Calculated properties

We ran SevenNet-l3i5 (machine-learned potential) on cubic CoGe and found that its energy relative to the C2/m phase is 18.43 meV atom⁻¹.
When Sr2ZrTiO6 (Amm2, no. 38) (pressure: 2 GPa) is calculated with r2SCAN meta-GGA, the calculated energy band gap is 3.12 eV.
We ran DFT-LDA on Hg3STe2 (P3m1) and found that its E_f is -0.11 eV per atom.
When HfGe5N8 (I-4, no. 82) is calculated with GGA-PBEsol (remark: doubtful), the harmonic mean of the directional hole effective masses is 0.998 m_0.
When MgAg2 (Immm, no. 71) (-1.5% uniaxial strain parallel to [001]) is calculated with DFT-LDA (remark: without LO-TO splitting), the highest phonon wavenumber at q = 0 (without LO–TO splitting) is 244 cm-1.
We ran PET-OMat-S (machine-learned potential) on Cu6InBi (Pmm2, no. 25) and found that its G_VRH is 33.18 GPa, its polycrystalline Young's modulus (Hill) is 88.62 GPa, its polycrystalline Poisson's ratio ν (Hill average) is 0.335, its v_L (polycrystal) is 3.742 km/s, its transverse elastic wave velocity in the polycrystal is 1.863 km/s and its elastic-constant Debye temperature T_D is 250.6 K.
When Hf3Mo2Ga3 (P63/mcm) is calculated with DFT-LDA, the E_f is -0.47 eV per atom.
When Y2CoZn4Pb4 (Pmm2, no. 25) is calculated with GGA-PBE, the a-axis lattice constant is 4.438 Å, the unit-cell edge length b is 4.553 Å, the unit-cell edge length c is 12.20 Å, the crystal density is 8.941 g/cc, the nearest-neighbor distance averaged over all atoms is 2.890 Å and the shortest Pb–X distance (X in the first shell) is 2.715 Å.